DFT results

[DFT (r2SCAN)] CuHf2Bi3 [P-4m2, no. 115], neutral interstitial hafnium, 24-atom host supercell: D(E) averaged from about 0.4 eV below to about 0.4 eV above E_F = 0.538 states/eV per atom
[DFT-PBEsol] InBi [Cmce, no. 64], neutral bismuth-on-indium antisite defect, 32-atom host supercell: D(E) averaged from about 0.4 eV below to about 0.4 eV above E_F = 0.561 states/eV per atom